Relaxed structures from a DFT study of CdSe (P63mc); wurtzite structure, in shear on (0001) along [2-1-10]

They can include metastable forms, forms that only their symmetry keeps from distorting, and reference structures, such as a clean host or a free molecule. Many lattices were held, and may come from another functional.

The crystal (CdSe), relaxed in r2SCAN with its shear strain held at 1.4% and its other strains free:
{"group": "Cc", "cell": {"a": 4.337, "b": 7.513, "c": 7.076, "beta": 90.8}, "sites": [["Cd", "4a", 0.4988, 0.1667, 0.9994], ["Se", "4a", 0.0012, 0.3334, 0.1236]]}

The crystal (CdSe), relaxed in r2SCAN with its shear strain held at 3.5% and its other strains free:
{"group": "Cc", "cell": {"a": 4.333, "b": 7.516, "c": 7.08, "beta": 92.0}, "sites": [["Cd", "4a", 0.0031, 0.3332, 0.5007], ["Se", "4a", 0.4969, 0.1663, 0.3763]]}

The crystal (CdSe), relaxed in r2SCAN with its shear strain held at 7% and its other strains free:
{"group": "Cc", "cell": {"a": 4.319, "b": 7.528, "c": 7.094, "beta": 94.0}, "sites": [["Cd", "4a", 0.4936, 0.1676, 0.9988], ["Se", "4a", 0.0064, 0.3355, 0.1242]]}

The crystal (CdSe), relaxed in r2SCAN with its shear strain held at 10.5% and its other strains free:
{"group": "Cc", "cell": {"a": 4.297, "b": 7.545, "c": 7.115, "beta": 95.99}, "sites": [["Cd", "4a", 0.4903, 0.1692, 0.9982], ["Se", "4a", 0.0097, 0.3383, 0.1248]]}

The crystal (CdSe), relaxed in r2SCAN with its shear strain held at 14% and its other strains free:
{"group": "Cc", "cell": {"a": 4.268, "b": 7.567, "c": 7.141, "beta": 97.97}, "sites": [["Cd", "4a", 0.4867, 0.1708, 0.9972], ["Se", "4a", 0.0133, 0.3416, 0.1258]]}

The crystal (CdSe), relaxed in r2SCAN with its shear strain held at 17.5% and its other strains free:
{"group": "Cc", "cell": {"a": 4.233, "b": 7.595, "c": 7.174, "beta": 99.94}, "sites": [["Cd", "4a", 0.483, 0.1725, 0.996], ["Se", "4a", 0.017, 0.3456, 0.127]]}

The crystal (CdSe), relaxed in r2SCAN with its shear strain held at 21% and its other strains free:
{"group": "Cc", "cell": {"a": 4.195, "b": 7.621, "c": 7.208, "beta": 101.9}, "sites": [["Cd", "4a", 0.4788, 0.1739, 0.9945], ["Se", "4a", 0.0212, 0.3493, 0.1285]]}

The crystal (CdSe), relaxed in r2SCAN with its shear strain held at 24.5% and its other strains free:
{"group": "Cc", "cell": {"a": 4.157, "b": 7.645, "c": 7.244, "beta": 103.84}, "sites": [["Cd", "4a", 0.4742, 0.1755, 0.9928], ["Se", "4a", 0.0258, 0.3531, 0.1302]]}

The crystal (CdSe), relaxed in r2SCAN with its shear strain held at 31.5% and its other strains free:
{"group": "Cc", "cell": {"a": 4.068, "b": 7.692, "c": 7.213, "beta": 104.78}, "sites": [["Cd", "4a", 0.2755, 0.0723, 0.9883], ["Se", "4a", 0.3475, 0.3893, 0.1347]]}

The crystal (CdSe), relaxed in r2SCAN with its shear strain held at 28% and its other strains free:
{"group": "Cc", "cell": {"a": 4.112, "b": 7.672, "c": 7.283, "beta": 105.78}, "sites": [["Cd", "4a", 0.4689, 0.1764, 0.9908], ["Se", "4a", 0.0311, 0.3568, 0.1322]]}

The crystal (CdSe), relaxed in PBEsol with its shear strain held at 1.4% and its other strains free:
{"group": "Cc", "cell": {"a": 4.302, "b": 7.452, "c": 7.023, "beta": 90.8}, "sites": [["Cd", "4a", 0.4988, 0.1667, 0.9993], ["Se", "4a", 0.0012, 0.3334, 0.1237]]}

The crystal (CdSe), relaxed in PBEsol with its shear strain held at 3.5% and its other strains free:
{"group": "Cc", "cell": {"a": 4.298, "b": 7.455, "c": 7.027, "beta": 92.0}, "sites": [["Cd", "4a", 0.0031, 0.3333, 0.5008], ["Se", "4a", 0.4969, 0.1663, 0.3762]]}

The crystal (CdSe), relaxed in PBEsol with its shear strain held at 7% and its other strains free:
{"group": "Cc", "cell": {"a": 4.285, "b": 7.467, "c": 7.039, "beta": 94.0}, "sites": [["Cd", "4a", 0.4937, 0.1675, 0.9988], ["Se", "4a", 0.0063, 0.3353, 0.1242]]}

The crystal (CdSe), relaxed in PBEsol with its shear strain held at 10.5% and its other strains free:
{"group": "Cc", "cell": {"a": 4.264, "b": 7.485, "c": 7.057, "beta": 96.0}, "sites": [["Cd", "4a", 0.4904, 0.169, 0.9982], ["Se", "4a", 0.0096, 0.3381, 0.1248]]}

The crystal (CdSe), relaxed in PBEsol with its shear strain held at 14% and its other strains free:
{"group": "Cc", "cell": {"a": 4.236, "b": 7.511, "c": 7.082, "beta": 97.98}, "sites": [["Cd", "4a", 0.4869, 0.1708, 0.9973], ["Se", "4a", 0.0131, 0.3417, 0.1257]]}

The crystal (CdSe), relaxed in PBEsol with its shear strain held at 17.5% and its other strains free:
{"group": "Cc", "cell": {"a": 4.204, "b": 7.538, "c": 7.108, "beta": 99.96}, "sites": [["Cd", "4a", 0.4831, 0.1725, 0.9963], ["Se", "4a", 0.0169, 0.3454, 0.1267]]}

The crystal (CdSe), relaxed in PBEsol with its shear strain held at 21% and its other strains free:
{"group": "Cc", "cell": {"a": 4.168, "b": 7.566, "c": 7.136, "beta": 101.93}, "sites": [["Cd", "4a", 0.0211, 0.3259, 0.5051], ["Se", "4a", 0.4789, 0.1508, 0.3719]]}

The crystal (CdSe), relaxed in PBEsol with its shear strain held at 24.5% and its other strains free:
{"group": "Cc", "cell": {"a": 4.127, "b": 7.596, "c": 7.168, "beta": 103.89}, "sites": [["Cd", "4a", 0.4743, 0.1759, 0.9932], ["Se", "4a", 0.0257, 0.3535, 0.1298]]}

The crystal (CdSe), relaxed in PBEsol with its shear strain held at 31.5% and its other strains free:
{"group": "Cc", "cell": {"a": 4.037, "b": 7.653, "c": 7.124, "beta": 104.84}, "sites": [["Cd", "4a", 0.2761, 0.0719, 0.9888], ["Se", "4a", 0.3469, 0.3887, 0.1342]]}

The crystal (CdSe), relaxed in PBEsol with its shear strain held at 29.75% and its other strains free:
{"group": "Cc", "cell": {"a": 4.061, "b": 7.64, "c": 7.183, "beta": 105.93}, "sites": [["Cd", "4a", 0.2259, 0.072, 0.0099], ["Se", "4a", 0.1511, 0.3904, 0.8671]]}

The crystal (CdSe), relaxed in PBEsol with its shear strain held at 28% and its other strains free:
{"group": "Cc", "cell": {"a": 4.084, "b": 7.626, "c": 7.201, "beta": 105.85}, "sites": [["Cd", "4a", 0.4689, 0.1771, 0.9913], ["Se", "4a", 0.0311, 0.3574, 0.1317]]}

The crystal (CdSe), relaxed in RPBE with the lattice free:
{"group": "P6_3mc", "cell": {"a": 4.446, "c": 7.255}, "sites": [["Cd", "2b", "1/3", "2/3", 0.0006], ["Se", "2b", "1/3", "2/3", 0.3764]]}

The crystal (CdSe), relaxed in RPBE with its shear strain held at 1.4% and its other strains free:
{"group": "Cc", "cell": {"a": 4.445, "b": 7.7, "c": 7.256, "beta": 90.8}, "sites": [["Cd", "4a", 0.4989, 0.1667, 0.9994], ["Se", "4a", 0.0011, 0.3334, 0.1236]]}

The crystal (CdSe), relaxed in RPBE with its shear strain held at 3.5% and its other strains free:
{"group": "Cc", "cell": {"a": 4.444, "b": 7.702, "c": 7.26, "beta": 92.0}, "sites": [["Cd", "4a", 0.4973, 0.1666, 0.9994], ["Se", "4a", 0.0027, 0.3334, 0.1236]]}

The crystal (CdSe), relaxed in RPBE with its shear strain held at 7% and its other strains free:
{"group": "Cc", "cell": {"a": 4.431, "b": 7.711, "c": 7.276, "beta": 94.0}, "sites": [["Cd", "4a", 0.4946, 0.1669, 0.999], ["Se", "4a", 0.0054, 0.3346, 0.124]]}

The crystal (CdSe), relaxed in RPBE with its shear strain held at 10.5% and its other strains free:
{"group": "Cc", "cell": {"a": 4.41, "b": 7.727, "c": 7.299, "beta": 95.99}, "sites": [["Cd", "4a", 0.4918, 0.1679, 0.9984], ["Se", "4a", 0.0082, 0.3369, 0.1246]]}

The crystal (CdSe), relaxed in RPBE with its shear strain held at 14% and its other strains free:
{"group": "Cc", "cell": {"a": 4.386, "b": 7.745, "c": 7.332, "beta": 97.96}, "sites": [["Cd", "4a", 0.4889, 0.1686, 0.9977], ["Se", "4a", 0.0111, 0.3391, 0.1253]]}

The crystal (CdSe), relaxed in RPBE with its shear strain held at 17.5% and its other strains free:
{"group": "Cc", "cell": {"a": 4.357, "b": 7.766, "c": 7.37, "beta": 99.92}, "sites": [["Cd", "4a", 0.4857, 0.1691, 0.9968], ["Se", "4a", 0.0143, 0.3415, 0.1262]]}

The crystal (CdSe), relaxed in RPBE with its shear strain held at 21% and its other strains free:
{"group": "Cc", "cell": {"a": 4.322, "b": 7.789, "c": 7.413, "beta": 101.86}, "sites": [["Cd", "4a", 0.4824, 0.1696, 0.9957], ["Se", "4a", 0.0176, 0.3444, 0.1273]]}

The crystal (CdSe), relaxed in RPBE with its shear strain held at 24.5% and its other strains free:
{"group": "Cc", "cell": {"a": 4.284, "b": 7.814, "c": 7.463, "beta": 103.78}, "sites": [["Cd", "4a", 0.0212, 0.3303, 0.5056], ["Se", "4a", 0.4788, 0.1529, 0.3714]]}

The crystal (CdSe), relaxed in RPBE with its shear strain held at 28% and its other strains free:
{"group": "Cc", "cell": {"a": 4.244, "b": 7.841, "c": 7.516, "beta": 105.68}, "sites": [["Cd", "4a", 0.4749, 0.1699, 0.993], ["Se", "4a", 0.0251, 0.35, 0.13]]}

The crystal (CdSe), relaxed in RPBE with its shear strain held at 35% and its other strains free:
{"group": "Cc", "cell": {"a": 4.157, "b": 7.892, "c": 7.37, "beta": 102.68}, "sites": [["Cd", "4a", 0.2257, 0.081, 0.0106], ["Se", "4a", 0.1512, 0.3952, 0.8664]]}

The crystal (CdSe), relaxed in RPBE with its shear strain held at 31.5% and its other strains free:
{"group": "Cc", "cell": {"a": 4.199, "b": 7.869, "c": 7.466, "beta": 104.85}, "sites": [["Cd", "4a", 0.2709, 0.0803, 0.9912], ["Se", "4a", 0.3521, 0.3974, 0.1318]]}
